DFT results

When the reaction 1/2 [RhCl(PF3)2]2(g) + 1/2 SiH4(g) → Rh(s) + 2 PF3(g) + 1/2 SiCl2(g) + H2(g) is calculated with ωB97M(2) with measured sublimation enthalpies (remark: the same calculation in ωB97M-V missed its lab check), the reaction enthalpy ΔH at T = 298 K is 1.06 eV. We ran ωB97M(2) with measured sublimation enthalpies and rev-vdW-DF2's formation energy of the solid on the reaction 3 MoBr4(g) + 7/2 SiH2I2(g) → Mo3Si(s) + 5/2 SiBr2(g) + 7 HBr(g) + 7 I(g) (remark: the same calculation in ωB97M-V missed its lab check) and found that its reaction enthalpy ΔH at T = 298 K is 11.30 eV.